| compound | space group | functional | volume at room temperature from a machine-learned potential including vibrational effects [Å³ per atom] |
|---|---|---|---|
| rhombohedral MgScAlO₄ | R3m | a learned potential, at 300 K with vibrations, on a structure that the potential relaxed and DFT didn't | 10.77 |
| Hf2ZrSi2 | Pmc21 | a learned potential, at 300 K with vibrations, on a structure that the potential relaxed and DFT didn't | 18.23 |
| tetragonal Ba₄BiAsO | I4mm | a learned potential, at 300 K with vibrations, on a structure that the potential relaxed and DFT didn't | 35.01 |
| Hf4CN3 | R-3m | a learned potential, at 300 K with vibrations, on a structure that the potential relaxed and DFT didn't | 11.88 |